First-principles data

initially bare cubic TaN(100), after adsorbing 1.3 Cl per nm², 0.77 nm² cell
functional: r2SCAN+rVV10
remark: from a provisional projection; the starting surface has a lower form
mean ICOHP of the intact back bonds to N before the modification (surface Ta bonded to 1 Cl of the added atoms): -4.08 eV
mean ICOHP of the intact back bonds to N after the modification (surface Ta bonded to 1 Cl of the added atoms): -3.69 eV

β-Si3N4(0001) surface bearing 6.0 NH2 and 6.0 NH per nm², with 2.7 HF per nm² adsorbed, simulation cell with a 1.50 nm² cross-section parallel to the surface
functional: r2SCAN+rVV10
remark: from a provisional projection
mean ICOHP of the intact back bonds to N before the modification (surface Si bonded to 1 F of the added atoms): -8.21 eV
mean ICOHP of the intact back bonds to N after the modification (surface Si bonded to 1 F of the added atoms): -8.52 eV

initially bare (100) surface of TiN after replacing 2.8 N per nm² with 3 F each, simulation cell with a 0.71 nm² cross-section parallel to the surface
functional: r2SCAN+rVV10
remark: a rebuilt layer, which a real surface needn't reach; from a provisional projection
mean ICOHP of the intact back bonds to N before the modification (surface Ti bonded to 1 F of the added atoms): -3.35 eV
mean ICOHP of the intact back bonds to N after the modification (surface Ti bonded to 1 F of the added atoms): -3.61 eV

initially bare (10-10) surface of AlN after replacing 1.1 N per nm² with 3 Cl each, simulation cell with a 0.93 nm² cross-section parallel to the surface
functional: r2SCAN+rVV10
remark: from a provisional projection
mean ICOHP of the intact back bonds to N before the modification (surface Al bonded to 1 Cl of the added atoms): -5.81 eV
mean ICOHP of the intact back bonds to N after the modification (surface Al bonded to 1 Cl of the added atoms): -5.59 eV

initially bare (10-10) surface of GaN after replacing 1.0 N per nm² with 3 Cl each, simulation cell with a 0.99 nm² cross-section parallel to the surface
functional: r2SCAN+rVV10
remark: from a provisional projection
mean ICOHP of the intact back bonds to N before the modification (surface Ga bonded to 1 Cl of the added atoms): -5.96 eV
mean ICOHP of the intact back bonds to N after the modification (surface Ga bonded to 1 Cl of the added atoms): -5.68 eV